Compound	Space group	Theory	Result
Ca2 La1 N4 V1	Pmn2_1	r²SCAN	electron mass (along c) 0.85 m_e; electron mass (along b) 1.5 m_e; electron mass (along a) 1.9 m_e
Cl18 Cs2 Pb1 Ta6	R-3	r²SCAN	electron mass (in the ab plane) 10 m_e; electron mass (along c) 19 m_e
C13H13Cl2NO	P21	r2SCAN+rVV10	electron mass (along c) 4.7 m_e; electron mass (along b) 9.1 m_e
BiAsO3	P21/c	r²SCAN	electron mass (at 17° from a) 0.44 m_e; electron mass (at 17° from the normal to the ab plane) 1.1 m_e; electron mass (along b) 4.4 m_e
C14H10O10	P-1	r2SCAN+rVV10	electron mass (at 6° from a) 1.5 m_e; electron mass (at 17° from the normal to the ac plane) 2.2 m_e; electron mass (at 6° from the normal to the ab plane) 16 m_e
Cl2 F2 Sr1	C2/m	r²SCAN	electron mass (at 12° from [101]) 1.1 m_e; electron mass (along b) 4.9 m_e; electron mass (at 21° from [10−1]) 15 m_e
Na2ZnSi2O6	Fdd2	r²SCAN	electron mass (along c) 0.47 m_e; electron mass (along b) 0.49 m_e; electron mass (along a) 0.49 m_e
O3 Ti1 Tl2	Pnma	r²SCAN	electron mass (along c) 0.30 m_e; electron mass (along a) 0.46 m_e; electron mass (along b) 0.71 m_e